{"formula": "Ti2Nb3CrN6", "sg": "P3m1", "case": "+2% uniaxial strain along [11-20]", "xc": "r2SCAN", "calculated energy gap [eV]": 0.00}
{"formula": "GaAl3As4", "sg": "R3m", "xc": "HSE03", "calculated energy gap [eV]": 1.74, "experimental value": "Ga0.25Al0.75As (alloy, F-43m): band gap = 2.0 eV (300 K, indirect, Schottky barrier photoresponse)"}